{"compound": "cleavage of the Ni(CO)3–CO bond in gas-phase Ni(CO)4", "method": "ωB97M-V//ωB97X-D3(BJ)", "remark": "not checked against measurements", "bond dissociation energy at 0 K [eV]": 0.97}
{"compound": "gas-phase dissociation Si(NEt2)2 → Si(NEt2) + NEt2", "method": "r²SCAN-D4//ωB97X-D3(BJ)", "remark": "not checked against measurements", "bond dissociation energy at 0 K [eV]": 3.18}
{"compound": "reaction CoH2Cl(g) → CoHCl(g) + H(g)", "method": "PBE0-D3(BJ)//ωB97X-D3(BJ)", "remark": "not checked against measurements; a ground state's spin is unsure; a species has a lower, rearranged form", "bond dissociation energy at 0 K [eV]": 0.45}
{"compound": "reaction PFCl(g) → PCl(g) + F(g)", "method": "B2GP-PLYP-D3(BJ)//ωB97X-D3(BJ)", "remark": "not checked against measurements", "bond dissociation energy at 0 K [eV]": 4.77}
{"compound": "the gas-phase dissociation CoH(CO)4 → Co(CO)4 + H", "method": "PBE0-D3(BJ)//ωB97X-D3(BJ)", "remark": "not checked against measurements; the double hybrid and the other functionals disagree", "bond dissociation energy at 0 K [eV]": 2.43}
{"compound": "reaction ICN(g) → CN(g) + I(g)", "system": "parent molecule: cyanogen iodide", "method": "r²SCAN-D4//ωB97X-D3(BJ)", "remark": "not checked against measurements", "bond dissociation energy at 0 K [eV]": 3.33}
{"compound": "the gas-phase dissociation AlH3(SMe2) → AlH3 + Me2S", "method": "r²SCAN-D4//ωB97X-D3(BJ)", "remark": "not checked against measurements", "bond dissociation energy at 0 K [eV]": 0.98}
{"compound": "reaction SiH3Cl(g) → SiH3(g) + Cl(g)", "method": "ωB97M-V//ωB97X-D3(BJ)", "remark": "not checked against measurements", "bond dissociation energy at 0 K [eV]": 4.70}
{"compound": "the gas-phase dissociation Rh(MeCp)(C2H4) → Rh(MeCp) + C2H4", "method": "B2GP-PLYP-D3(BJ)//ωB97X-D3(BJ)", "remark": "not checked against measurements", "bond dissociation energy at 0 K [eV]": 2.27}
{"compound": "gas-phase dissociation MgH(vinyl) → MgH + C2H3", "method": "r²SCAN-D4//ωB97X-D3(BJ)", "remark": "not checked against measurements", "bond dissociation energy at 0 K [eV]": 2.76}
{"compound": "gas-phase dissociation TiH(NHMe)3 → Ti(NHMe)3 + H", "method": "PBE0-D3(BJ)//ωB97X-D3(BJ)", "remark": "not checked against measurements", "bond dissociation energy at 0 K [eV]": 2.60}
{"compound": "cleavage of the AgCl–CO bond in gas-phase AgCl(CO)", "method": "CCSD(T)//ωB97X-D3(BJ)", "remark": "not checked against measurements", "bond dissociation energy at 0 K [eV]": 1.12}
{"compound": "gas-phase dissociation ZnMe(StBu) → Zn(StBu) + CH3", "method": "B2GP-PLYP-D3(BJ)//ωB97X-D3(BJ)", "remark": "not checked against measurements", "bond dissociation energy at 0 K [eV]": 3.04}
{"compound": "gas-phase dissociation MoCp2F2 → MoCp2F + F", "method": "PBE0-D3(BJ)//ωB97X-D3(BJ)", "remark": "not checked against measurements", "bond dissociation energy at 0 K [eV]": 3.84}
{"compound": "the gas-phase dissociation SiMe2Cl2 → SiMeCl2 + CH3", "method": "CCSD(T)//ωB97X-D3(BJ)", "remark": "not checked against measurements", "bond dissociation energy at 0 K [eV]": 3.99}
{"compound": "gas-phase dissociation Si(allyl)F3 → SiF3 + allyl", "method": "CCSD(T)//ωB97X-D3(BJ)", "remark": "not checked against measurements", "bond dissociation energy at 0 K [eV]": 3.64}
{"compound": "gas-phase dissociation HfCp(NH2) → HfCp + NH2", "method": "PBE0-D3(BJ)//ωB97X-D3(BJ)", "remark": "not checked against measurements", "bond dissociation energy at 0 K [eV]": 4.41}
{"compound": "gas-phase dissociation ZrCl3(Me-amd) → ZrCl3 + Me-amd", "system": "Me-amd: N,N'-dimethylacetamidinato", "method": "PBE0-D3(BJ)//ωB97X-D3(BJ)", "remark": "not checked against measurements", "bond dissociation energy at 0 K [eV]": 4.63}
{"compound": "the gas-phase dissociation HfCl2I → HfClI + Cl", "method": "CCSD(T)//ωB97X-D3(BJ)", "remark": "not checked against measurements", "bond dissociation energy at 0 K [eV]": 5.13}
{"compound": "gas-phase dissociation ZrCl(OMe)3 → Zr(OMe)3 + Cl", "method": "r²SCAN-D4//ωB97X-D3(BJ)", "remark": "not checked against measurements", "bond dissociation energy at 0 K [eV]": 5.17}
{"compound": "cleavage of the MoF–OH bond in gas-phase MoF(OH)", "method": "CCSD(T)//ωB97X-D3(BJ)", "remark": "not checked against measurements", "bond dissociation energy at 0 K [eV]": 4.23}
{"compound": "the gas-phase dissociation SF5Cl → SF5 + Cl", "method": "B2GP-PLYP-D3(BJ)//ωB97X-D3(BJ)", "remark": "not checked against measurements", "bond dissociation energy at 0 K [eV]": 2.34}
{"compound": "gas-phase dissociation AlH(NHtBu) → AlH + NHtBu", "method": "B2GP-PLYP-D3(BJ)//ωB97X-D3(BJ)", "remark": "not checked against measurements", "bond dissociation energy at 0 K [eV]": 2.87}
{"compound": "reaction SnH2(OH)(g) → SnH(OH)(g) + H(g)", "method": "PBE0-D3(BJ)//ωB97X-D3(BJ)", "remark": "not checked against measurements", "bond dissociation energy at 0 K [eV]": 1.50}